- SnIn8Ca2 in Cmmm, Sc substituting for Ca, 1 in 6: r2SCAN cell length a 6.519 Å, b-axis lattice constant 6.524 Å, cell length c 13.77 Å, ⟨d_NN⟩ (dopant site, 12-fold coordination) 3.235 Å, per-atom volume change ΔV/V_0 -1.821 %
- Al2Pd5Y in Fmmm: PBEsol (remark: doubtful) density of states within about 0.4 eV of the Fermi energy 0.262 states/eV per atom
- GaRu2Ni2Y4 in Cm: optB88-vdW (remark: doubtful: it includes the strain energy of another functional's geometry) ΔH_f -0.52 eV atom⁻¹
- (10-10)-oriented Bi2In6Ni surface in P-62m, 20.6 Å film: PET-OMat-S (machine-learned potential) (remark: doubtful: the cells may differ in a second way, such as a distortion that only some of them made, so their differences needn't come from the stated change) γ_surf 0.31 J m-2
- (010)-oriented Sc2Sr2O5 surface in C2/m, 8.2 Å film: HSE06 computed energy band gap 4.08 eV
- Sr3Sn2O7 in Cmcm, H substituting for O (site 1 of 4), 1 in 28: PBEsol+D3(BJ) (remark: doubtful: the moment doesn't fit the electron count, so bands are partly filled on this k-mesh) computed widest band gap in the vicinity of the Fermi level 2.389 eV, computed HOMO-LUMO energy gap ΔE_HL 0.000 eV
- Hf3Zn3N in Fd-3m, Sr substituting for Hf, 1 in 12: r2SCAN (remark: doubtful: the average over energy may be far from the value at the Fermi level itself, and can even change the other way) density of states within about 0.4 eV of the Fermi energy 0.524 states/eV per atom
- (010)-oriented Mo3TaTi surface in Fmm2, 6.8 Å film: r2SCAN+SOC work function 4.77 eV
- RuLaGe in P4/nmm: OFR2 (remark: doubtful: it includes the strain energy of another functional's geometry) ΔH_f -0.71 eV atom⁻¹
- Ba4Zn2In in R-3m, (11-20) surface, 8.6 Å film: r2SCAN work function 2.48 eV
- Ba6PtAu2Zn in R3, neutral Ba vacancy (site 1 of 2), 30-atom cell, from the pure elements: r2SCAN energy of formation 1.46 eV
- (100)-oriented SnAg2Au surface in I-4m2, 8.6 Å film: LDA (remark: doubtful: it includes the strain energy of another functional's geometry) γ_surf 0.97 J m-2
- B11 AuTi, Zr substituting for Au, 1 in 16: LDA (remark: doubtful: it includes the strain energy of another functional's geometry) substitution energy E_sub 1.28 eV
- (110)-oriented La5CS4 surface in I4/m, 19.3 Å film: r2SCAN density of states within about 0.2 eV of the Fermi energy 0.418 states/eV per atom
- RbNpCuS3 in Cmcm: HISS magnetic moment per atom 0.50 μB per atom
- PuS in Fm-3m: PBEsol+SOC magnetic moment per atom 2.42 μB per atom
- Ag2HgSiS3Se in Cm, Al substituting for Si, 1 in 4: r2SCAN cell length a 8.095 Å, b-axis lattice constant 7.867 Å, cell length c 7.092 Å, ⟨d_NN⟩ (dopant site, 4-fold coordination) 2.286 Å, per-atom volume change ΔV/V_0 0.479 %
- Ga4P3As in Cmc21, neutral As vacancy, 32-atom cell: EV93 net magnetic moment of the simulation cell (spin only) 0.918 μ_B, largest atomic spin magnetic moment 0.131 μ_B
- (110)-oriented Zr4N surface in Cmce, 11.1 Å film: LDA work function 2.69 eV
- (001)-oriented AgTaHf surface in P4/nmm, 9.6 Å film: r2SCAN density of states within about 0.2 eV of the Fermi energy 1.246 states/eV per atom
- NiFeTi4, slab cut parallel to the (110) plane, about 8 Å thick: WC density of states within about 0.2 eV of the Fermi energy 1.124 states/eV per atom
- Na5H4F in R-3m, neutral Na interstitial, 30-atom cell, from the pure elements: HSE06 (remark: doubtful: it includes the strain energy of another functional's geometry) energy of formation 3.53 eV
- (001)-oriented Mg2GeSi2O8 surface in C2/m, 15.2 Å film: r2SCAN mean nearest-neighbor separation 1.708 Å, slab thickness d between the centres of the outermost atoms 14.49 Å, shortest nearest-neighbor distance 1.562 Å
- scheelite-type VScO4 in I41/a, neutral vanadium vacancy, 24-atom cell: PBEsol net magnetic moment of the simulation cell (spin only) 5 μ_B, largest atomic spin magnetic moment 0.895 μ_B
- MoNi4 in I4/m, (101) surface, 8.9 Å film: AM05 density of states within about 0.2 eV of the Fermi energy 1.056 states/eV per atom
- CuTi3 in Pm-3m, Ta substituting for Ti, 1 in 24: AM05 (remark: doubtful: it includes the strain energy of another functional's geometry) substitution energy E_sub 0.12 eV
- MnAs2F12 in P-1, sheet, 1 layer: LDA+U valence band maximum below the vacuum level 8.95 eV
- MoSiC2 in P-4m2: PBEsol density of states within about 0.4 eV of the Fermi energy 0.635 states/eV per atom, G_H 65.62 GPa, Young's modulus E in the Hill approximation 178.8 GPa, C11 337.1 GPa, C12 113.7 GPa, C13 178.0 GPa
- Hf4ZrS5Se5 in Cm, Bi substituting for Se (site 5 of 5), 1 in 10: r2SCAN+D3(BJ) cell length a 13.90 Å, b-axis lattice constant 3.679 Å, cell length c 14.21 Å, ⟨d_NN⟩ (dopant site, 3-fold coordination) 3.034 Å, per-atom volume change ΔV/V_0 1.472 %
- BiInTi6 in Amm2, neutral Ti vacancy (site 4 of 4), 32-atom cell: mBEEF (remark: doubtful: the average over energy may be far from the value at the Fermi level itself, and can even change the other way) density of states within about 0.4 eV of the Fermi energy 1.202 states/eV per atom
- (110)-oriented GaFeMnMo surface in F-43m, 4.1 Å film: PBEsol γ_surf 2.41 J m-2
- In4Cu3Ni5 in P3m1: PBEsol+DMFT largest long-lived d-shell local moment in the paramagnetic state 0.174 μ_B, maximum instantaneous local moment of a d shell 1.001 μ_B